crystal	case	method	remark	Arrhenius activation energy for product desorption into the gas phase at 250 °C [eV]	log10 k$_{des}$ (k$_{des}$ in s⁻¹) for the gaseous product at 250 °C
amorphous SiO2 with 4.1 OH per nm²	reaction OH* + MeSO3H → O3SMe* + H2O (MeSO3H = methanesulfonic acid), 1.45 nm² cell, gas at 10 Pa	transition-state theory on HSE06-D3(BJ)//r2SCAN+rVV10	not checked against measurements; one patch of a glass that a learned potential made; the slab has a lower form	0.26	12.5